{"compound": "BiAsS3", "space_group": "P21/c", "method": "r2SCAN+rVV10", "mean atomic volume [A^3/atom]": 23.9}
{"compound": "NdCrOTe", "space_group": "#129", "method": "r2SCAN", "mean atomic volume [A^3/atom]": 20.8}